Computed values

interstitial hydrogen in amorphous indium zinc oxide (In:Zn = 1:2), 156-atom sample no. 7, Fermi level at the conduction band minimum, against ½H2 by DFT-r2SCAN (remark: a learned potential made the glass; the activation energy is too high, to judge by measurements; a lower path may be missing) => lowest formation energy plus long-range migration barrier (charge +1) -0.09 eV
NH2/NH-terminated β-Si3N4(0001) (6.0 NH2/nm², 6.0 NH/nm²), etch step (*N)2SnF2 + HCl(g) → (*N)SnClF2 + *NH (HCl breaking the Sn-N back bond; once the site has reacted with 1 HF; Sn in place of the reacting Si atom; the site also has a dative bond to *NH2), 1.50 nm² cell by transition-state theory on rev-vdW-DF2//r2SCAN+rVV10 (remark: r2SCAN+rVV10 missed its lab check on barriers; a higher saddle may lie on the way) => log10 of the rate of crossing the barrier in s⁻¹ (from the gas at 1 Torr, per free site, 250 °C) -16.8, log10 of the rate of crossing the barrier in s⁻¹ (from the gas at 1 Torr, per free site, 600 °C) -9.3
interstitial F in amorphous In-Ga-Zn oxide (In:Ga:Zn = 1:1:2), at a site where it rests at charge -1 as a fluoride ion, with F bonded to Zn at 2.05 Å, Zn at 2.36 Å, In at 2.53 Å, Fermi level at the conduction band minimum, against ½F2 by DFT-r2SCAN (remark: a learned potential made the glass; not checked against measurements; one site in one model) => formation energy (charge -1) -3.08 eV
silicon–antimony neutral-atom pair in isolation, lowest electronic state found, positive if the Sb end is positive by scalar-relativistic r2SCAN (remark: the basis may hold a barely bound electron too tightly) => dipole moment (0.4 Å apart) 0.50 D
fluorinated rutile SnO2(110) (9.3 F/nm²), reaction SnH2* + F* + H2(g) → SnH3* + HF(g) at a top Sn atom (originally bonded to 5 O and 1 F), 1.29 nm² cell by r2SCAN+rVV10 (remark: not checked against measurements; a state may be metastable; sensitive to the slab's thickness) => reaction energy of the ligand's uptake 2.26 eV
gas-phase DEA reaction NbH4 + e⁻ → NbH3 + H⁻ by r2SCAN-D4//ωB97X-D3(BJ) (remark: not checked against measurements; a structure keeps a stray imaginary mode) => thermochemical threshold energy at 0 K 2.02 eV
Si-substituted Al site in an a-Al2O3 stack with TiN(001) electrodes on both sides and 5.2 more O per square nanometre, 2.2 Å from the electrode's outer plane at interface 1, at a site bonded to 1 N + 5 O, 8.6×10¹³ per cm² by DFT-HSE06 (remark: one site in one model) => number of Bader electrons that the electrode gains from the defect 0.36, Bader charge of the Si atom 3.26 e
fluorinated silica glass (SiOF) at 7 at.% F (simulated as Si36F8O68), reaction Si-O + H2O → Si-OH + H-O of one molecule with one Si-O bond, at one 1.62 Å bond picked as typical, with the attacked Si bonded to 4 O, and the leaving O to 2 Si at an angle of 135° to the bond by r2SCAN+rVV10 (remark: this method missed its lab check on reaction energies; the glass is a bond-switching model) => free energy of reaction (each gas at 1 bar, 25 °C) 0.86 eV, free energy of reaction (each gas at 1 bar, 400 °C) 1.46 eV, free energy of reaction (each gas at 1 bar, 900 °C) 2.20 eV
Si-substituted HfO2 in the antipolar orthorhombic Pbca structure (6.25% of cation sites) with uncompensated vacancies on 1.56% of the O sublattice, stress-free, one quasi-random Hf30Si2O63 cell by HSE06 on r2SCAN+rVV10 geometries (remark: not checked against measurements) => highest filled level relative to the polar Pca21 phase's (aligned at the anions) -1.17 eV, lowest empty level relative to the polar Pca21 phase's (aligned at the anions) -0.30 eV
vacancy-compensated La-doped Pca2₁ ZrO2, La on 6.25% of cation sites and vacancies on 1.56% of O sites, (001) film at -3% biaxial strain, one quasi-random Zr30La2O63 cell by DFT (LDA) (remark: not checked against measurements) => lattice constant a 5.082 Å, lattice constant b 4.890 Å, lattice constant c 5.196 Å
SiMe3(NHSiMe3) adsorbed on amorphous Si2N2O with 1.7 NH2, 3.4 OH and 3.4 NH per nm², coverage 0.85 per nm², intact by r2SCAN+rVV10 (remark: one small patch, and a learned potential made the glass; the surface is metastable, as it has a lower form) => deformation energy of the surface 0.03 eV, deformation energy of the adsorbate 0.03 eV, interaction energy of the deformed adsorbate and surface -0.92 eV, nonlocal dispersion term of the adsorption energy -0.50 eV
IrAl (Pm-3m), randomly distributed H interstitials, 6.1 per 100 lattice sites by DFT-PBEsol (remark: a cell changed shape, which a film might not allow; not fully relaxed) => shortest distance from H to the nearest H 1.79 Å, shortest distance from H to the nearest Al 1.90 Å, shortest distance from H to the nearest Ir 1.62 Å, shortest distance from Al to the nearest Al 2.74 Å, shortest distance from Al to the nearest Ir 2.44 Å, shortest distance from Ir to the nearest Ir 2.81 Å
gas-phase dissociative ionization e⁻ + Et2S → CH3CHSCH2CH3⁺ + H + 2 e⁻, parent molecule: diethyl sulfide by CCSD(T)//ωB97X-D3(BJ) (remark: not checked against measurements) => thermochemical threshold energy at 0 K 10.25 eV
amorphous Al2O3 with 7.2 OH per 100 Å² of surface, MoOCl4 adsorbed on a full inhibitor layer of acetylacetone (enol) (bound by Hacac + OH* → C5H7O2* + H2O; 3.6 per nm²), less one molecule per cell,, 1.11 nm² cell by transition-state theory on HSE06-D3(BJ)//r2SCAN+rVV10 (remark: not checked against measurements; a better pose may have been missed; its electronic state is in doubt; one patch of a glass that a learned potential made; the slab has a lower form; with estimated vibrations) => Arrhenius activation energy of molecular desorption (400 °C) 0.57 eV, log10 of the rate constant of molecular desorption in s⁻¹ (250 °C) 11.1, log10 of the rate constant of molecular desorption in s⁻¹ (400 °C) 12.3, log10 of the rate constant of molecular desorption in s⁻¹ (550 °C) 13.1
aqueous [AlCl(OH)(H2O)4]⁺, octahedral, singlet by B3LYP-D4/C-PCM with no outer waters => highest harmonic wavenumber 3846 cm-1
interstitial carbon close to the interface of SiO2 with the (11-20) face of 4H-SiC, 2.2 Å into the amorphous SiO2 from interface 1, bonded to 1 O + 1 Si at charge +2, bonded to 1 O + 2 Si at charge -2, Fermi level at the VBM of 4H-SiC, against graphite by HISS (remark: one site in one model; includes a wider rearrangement of the stack; the defect moves or rebonds away from this site; not checked against measurements) => formation energy (charge +2) 3.72 eV
rutile TiO2 with 2 Sc for Ti and 2 Sb for Ti in 8 formula units, lowest arrangement found, stress-free, space group C2/m, the ideal rutile cell's axes a ≤ b, single domain at 0 K and fixed strain by r2SCAN+rVV10 with PBEsol's Born charges and ε∞ (remark: this method missed its lab check; undoped rutile TiO2 comes out much too soft) => mean static permittivity 42.1, static permittivity along a 47.1, static permittivity along b 47.1, static permittivity along c 32.1
Pb adatom on free-standing graphene with a tetravacancy (one C and its three nearest neighbours removed), where it lands by r2SCAN+rVV10 (remark: this method missed its lab check) => distance from the sheet's mid-plane 2.21 Å
amorphous SiO2 with one OH group to six Si (modelled as Si36O75H6), reaction Si-O + HF → Si-F + H-O of one molecule with one Si-O bond, at one 1.62 Å bond picked for a low product, with the attacked Si bonded to 4 O, and the leaving O to 2 Si at an angle of 138° to the bond, in the product by r2SCAN+rVV10 (remark: the glass is a bond-switching model) => distance from the attacked Si to the leaving O 3.14 Å, distance from the attacked Si to the molecule's F 1.59 Å, distance from the molecule's F to the transferred H 2.89 Å, distance from the leaving O to the transferred H 0.97 Å
Rh(CH2CHCH2)(CO)2 + Si2H6 → Rh(SiH3)(CO)2 + SiH3CH2CHCH2 (silylation, gas phase) by ωB97M-V//ωB97X-D3(BJ) (remark: not checked against measurements) => transition-state enthalpy at 298 K (relative to the separated reactants, singlet path, step 1 of 2) 27.6 kJ/mol
chlorine–molybdenum neutral-atom pair in isolation, lowest electronic state found by scalar-relativistic r2SCAN => highest occupied orbital energy (2 Å apart) -4.70 eV
Si(100)-(2×1) surface made up of H–Si–Si–OH dimers with all OH groups on one side of the row, gain peak (mostly the antisymmetric deformation of CH3 bonded to C) in the infrared difference spectrum (after less before, reacting groups only, field normal to the surface, 20 cm-1 line width) of the step O-H* + Hf(NEtMe)4 → O-Hf(NEtMe)3* + HNEtMe, 1.2 nm² cell by r2SCAN+rVV10 (remark: not checked against measurements; this method's intensities are noisy on Si and Ge, and weak ones by twofold or more; the product may have lower forms) => infrared intensity gained (per cell, as that of one line of the same height) 10 km/mol
dissociative attachment of a free electron to Si(O)H (gas phase, products SiO⁻ and H) by B2GP-PLYP-D3(BJ)//ωB97X-D3(BJ) (remark: not checked against measurements) => thermochemical threshold energy at 0 K 0.85 eV
N2H4 adsorbed on the N-terminated (10-11) surface of ε-TaN by RPBE//rev-vdW-DF2 (remark: the same calculation in rev-vdW-DF2 missed its lab check on binding energies) => harmonic free energy of adsorption at 10 Pa (200 °C) 0.16 eV, harmonic free energy of adsorption at 10 Pa (300 °C) 0.42 eV, harmonic free energy of adsorption at 10 Pa (400 °C) 0.68 eV